First-principles data

NiPd [C2/m]
functional: DFT (PBE)
mean distance from the Ni site to its 12 nearest neighbours: 2.647 Å